Simulation summary

r2SCAN predicts that a self-trapped hole polaron in palmierite-type tribarium phosphate has an EST of 0.87 eV, a height of the level above the top of the valence band of 2.21 eV and a lattice distortion energy of 1.34 eV.
HSE06 predicts that the (10-11) surface of C40 CrSi2 (space group P6222) (ending in 2 Si over Si, from the bulk band edges) has an ionisation energy of 5.02 eV.